Calculated properties

When Ba2SnTiO6 (P4/mmm, No. 123) (uniaxial ε_[100] = +3%, ε⊥ = 0) is calculated with rigid-ion Morse (force field), the strain energy is 8.403 meV atom⁻¹ and the uniaxial tensile stress (negative in compression) is 6.348 GPa. When LiLaIn6 (P4/mmm) (+1% uniaxial strain along [110]) is calculated with PBEsol (remark: doubtful: the k-mesh, or the interpolation on it, may be too coarse), the strain energy is 0.086 meV atom⁻¹ and the uniaxial tensile stress (negative in compression) is 0.315 GPa. When WN2 (P-6m2, No. 187) (uniaxial ε_[1-100] = +2%, ε⊥ = 0) is calculated with PBEsol, the strain energy is 6.939 meV atom⁻¹ and the uniaxial tensile stress (negative in compression) is 11.60 GPa. We ran PET-OMat-S (machine-learned potential) on MnFeAs (P-62m, No. 189) (+3% isotropic strain within the (10-10) plane) and found that its strain energy is 14.03 meV atom⁻¹ and its direction-averaged in-plane stress σip (positive for tension) is 5.587 GPa. We ran PBEsol on LiNbO3-type MgSnO3 ([0001] axis strained uniaxially by -1%) and found that its strain energy is 0.829 meV atom⁻¹ and its uniaxial tensile stress (negative in compression) is -2.116 GPa. When HfTi3AlN3 (P-3m1, No. 164) ([0001] axis strained uniaxially by +0.5%) is calculated with PBE, the strain energy is 0.268 meV atom⁻¹ and the uniaxial tensile stress (negative in compression) is 1.449 GPa. We ran GFN1-xTB (tight binding) on anatase TiO2 ([110] axis strained uniaxially by +2%) and found that its strain energy is 2.313 meV atom⁻¹ and its uniaxial tensile stress (negative in compression) is 3.648 GPa. When Al2ZrO5 (Cmcm, No. 63) (applied [100]–[001] shear of +2.25%) is calculated with rigid-ion Morse (force field), the strain energy is 1.705 meV atom⁻¹ and the shear stress component is 2.167 GPa.